Calculated properties

Formula & Symmetry & Theory & Result \\
\hline
triclinic CuMo3Te3I & P-1, No. 2 & r²SCAN+D4 & crystal density 7.36 g/cc; signed distance to the hull of all other phases (positive above) 53 meV/atom \\
hexagonal CuScTe2 & P63mc, No. 186 & GGA-PBE & crystal density 5.73 g/cc; signed distance to the hull of all other phases (positive above) 35 meV/atom; energy of cohesion 3.87 eV/atom \\
Pd3H4 & Pm-3m & r²SCAN & crystal density 8.77 g/cc; signed distance to the hull of all other phases (positive above) 62 meV/atom; energy of cohesion 3.12 eV/atom; electronic density of states at the Fermi level N(EF) 0.12 per eV per atom \\
Li2CoO3 & C2/m & r²SCAN+U & crystal density 4.20 g/cc; signed distance to the hull of all other phases (positive above) -10 meV/atom \\
orthorhombic Ca2MnAs2 & Cmc21, No. 36 & r²SCAN & crystal density 3.88 g/cc; signed distance to the hull of all other phases (positive above) -25 meV/atom; energy of cohesion 3.80 eV/atom \\
orthorhombic NaCaBe4As4 & Cmmm, No. 65 & r²SCAN+rVV10 & crystal density 3.87 g/cc; signed distance to the hull of all other phases (positive above) 55 meV/atom; energy of cohesion 3.64 eV/atom; electronic density of states at the Fermi level N(EF) 0.18 per eV per atom \\
RbCaBi & Pnma & r²SCAN & crystal density 4.64 g/cc; signed distance to the hull of all other phases (positive above) 32 meV/atom; energy of cohesion 2.56 eV/atom \\
YFe2Al10 & Cmcm & r²SCAN & crystal density 3.91 g/cc; signed distance to the hull of all other phases (positive above) -15 meV/atom; energy of cohesion 4.10 eV/atom; electronic density of states at the Fermi level N(EF) 0.28 per eV per atom \\
tetragonal MoAlSi & P4/nmm, No. 129 & r²SCAN & crystal density 5.84 g/cc; signed distance to the hull of all other phases (positive above) 90 meV/atom; energy of cohesion 4.96 eV/atom; electronic density of states at the Fermi level N(EF) 0.66 per eV per atom \\
orthorhombic Li9Zn2P2F7 & Imm2, No. 44 & r²SCAN & crystal density 2.99 g/cc; signed distance to the hull of all other phases (positive above) 58 meV/atom; energy of cohesion 3.86 eV/atom \\
monoclinic ScTaO3F2 & Pc, No. 7 & r²SCAN & crystal density 5.69 g/cc; signed distance to the hull of all other phases (positive above) 43 meV/atom; energy of cohesion 6.78 eV/atom \\
BaHgSbP & P4/nmm & r²SCAN+rVV10 & crystal density 7.24 g/cc; signed distance to the hull of all other phases (positive above) 120 meV/atom; energy of cohesion 2.94 eV/atom; electronic density of states at the Fermi level N(EF) 0.12 per eV per atom \\
rhombohedral Ni3ZnInS2 & R-3m, No. 166 & r²SCAN & crystal density 6.56 g/cc; energy of cohesion 3.80 eV/atom; electronic density of states at the Fermi level N(EF) 0.38 per eV per atom \\
Y3Pa2Ir2 & C2 & r²SCAN & crystal density 10.15 g/cc; signed distance to the hull of all other phases (positive above) 75 meV/atom; energy of cohesion 6.19 eV/atom; electronic density of states at the Fermi level N(EF) 1.19 per eV per atom \\
tetragonal Sr3SnBr4F4 & P4mm, No. 99 & r²SCAN+rVV10 & crystal density 5.03 g/cc; signed distance to the hull of all other phases (positive above) 19 meV/atom; energy of cohesion 4.54 eV/atom \\
hexagonal YHS & P-6m2, No. 187 & r²SCAN+D4 & crystal density 4.49 g/cc; signed distance to the hull of all other phases (positive above) -89 meV/atom \\
SrRu2Si2 & I4/mmm & r²SCAN & crystal density 6.26 g/cc; signed distance to the hull of all other phases (positive above) 23 meV/atom; energy of cohesion 5.48 eV/atom; electronic density of states at the Fermi level N(EF) 0.36 per eV per atom \\
orthorhombic ordered In0.5Al0.5N & Pna21, No. 33 & r²SCAN & crystal density 5.54 g/cc; signed distance to the hull of all other phases (positive above) 13 meV/atom; energy of cohesion 4.74 eV/atom \\
triclinic NaSbBr2F2 & P1, No. 1 & r²SCAN & crystal density 3.58 g/cc; energy of cohesion 3.15 eV/atom \\
tetragonal Tb6MgO6Cl8 & P-4m2, No. 115 & r²SCAN+rVV10 & crystal density 5.93 g/cc; signed distance to the hull of all other phases (positive above) 30 meV/atom \\
rhombohedral Ca2PCl & R-3m, No. 166 & r²SCAN+rVV10 & crystal density 2.43 g/cc; signed distance to the hull of all other phases (positive above) 17 meV/atom; energy of cohesion 4.28 eV/atom \\
NaMgPt & F-43m & r²SCAN & crystal density 6.16 g/cc; energy of cohesion 3.04 eV/atom; electronic density of states at the Fermi level N(EF) 0.475 per eV per atom \\
cubic LiCa & Pm-3m, No. 221 & LDA & crystal density 1.35 g/cc; electronic density of states at the Fermi level N(EF) 1.03 per eV per atom \\
orthorhombic ordered Ga0.5Al0.5Cl2 & Pnna, No. 52 & r²SCAN & crystal density 2.38 g/cc; signed distance to the hull of all other phases (positive above) 14 meV/atom; energy of cohesion 3.41 eV/atom \\